| crystal | system | theory | remark | E_seg vs. substitutional solute in bulk RhAl (E_seg < 0: segregation favored) [eV] |
|---|---|---|---|---|
| Mn-for-Al substitution at the Σ5 (310)[001] symmetric tilt grain boundary in RhAl of CsCl type | substituting on the most open Al site, one solute atom per 0.84 nm² | r²SCAN | not checked against measurements | -0.07 |